{"compound": "zinc(0001)/hafnium disilicide (101)", "method": "r2SCAN+rVV10", "metal–substrate work of adhesion Wa (not exceeding 2σ_metal) [J m-2]": 1.39}